First-principles data

Compound, Symmetry, System, measured, Theory, Result
Al₂AsLiS₂, I4̄m2, -, -, evGW0, calculated electronic band gap 3.7 eV
Ca₂SiTeZn, P6₃/mmc, -, -, hybrid DFT (HSE06), calculated Eg^dir 1.49 eV; density 3.92 g/cc; decomposition energy (negative if stable) 26 meV atom⁻¹
ScHf3Be4Ge4, P-3m1, (10-14) surface, -, DFT-PBEsol, work function Φ 4.5 eV
Ta3NbN4, P-6m2, -, -, DFT (r2SCAN), calculated electronic band gap 0.0 eV
FMoO₂, P4/mmm, -, -, r2SCAN+U, bulk modulus B 176 GPa
Ac₂O₄Sr, I4̄2d, (211)-oriented surface, -, DFT (r2SCAN), surface formation energy 1.0 J m-2
GaO₃Sc, P6₃cm, -, -, DFT (r2SCAN), "r2SCAN-BTE phonon thermal conductivity at 300 K, maximised over all directions 13.40 W/(m·K)"
magnesium iodide, P4₂/mnm, (101)-oriented surface, -, DFT (r2SCAN), valence band maximum below the vacuum level 6.5 eV
Cs₃InSb₂, Ibam, temperature: 300, -, "Boltzmann equation in PET-MAD, on a structure that the potential relaxed and DFT didn't", "Tr(κL)/3 at 300 K (BTE, ML interatomic potential) 0.39 W/(m·K); phonon thermal conductivity in the direction of highest conductivity at 300 K from Boltzmann transport calculations with an ML potential 0.53 W/(m·K); smallest principal value of the MLIP-based BTE lattice thermal conductivity tensor at 300 K 0.27 W/(m·K); ratio of largest to smallest principal lattice thermal conductivity at 300 K from the phonon Boltzmann equation with a machine-learnt potential 1.99; directionally averaged lattice thermal conductivity κL of the isotopically pure crystal at 300 K from the phonon BTE with an ML potential 0.39 W/(m·K); phonon ⟨Γ/ω⟩ at 300 K (MLIP, BTE) 3.80 %"
Li2HgSiSe4, P-42m, -, -, r2SCAN+rVV10, density 4.86 g/cc; decomposition energy (negative if stable) 28 meV atom⁻¹; atomization energy per atom 3.25 eV/atom
C₂Ta₃Ti, Pm, -, -, DFT (r2SCAN), volume per atom 14 Å³ per atom
silver gallium telluride, I4̄2d, temperature: 300, "thermal conductivity 1 W/(m K) (chalcopyrite, 300 K)", DFT-PBEsol, "largest principal value of the PBEsol BTE lattice thermal conductivity tensor at 300 K 2.48 W/(m·K); orientation-averaged κph at 300 K with all elements monoisotopic, from PBEsol Boltzmann transport 2.47 W/(m·K); PBEsol-BTE ratio of four-phonon to total scattering for heat-transporting modes at T = 300 K 24.6 %; MFP above which phonons contribute half of κL at 300 K from the Boltzmann transport equation with PBEsol 104.7 nm; phonon thermal conductivity in the a direction at 300 K from the BTE with PBEsol force constants 2.44 W/(m·K); κph,b (300 K, PBEsol BTE) 2.44 W/(m·K)"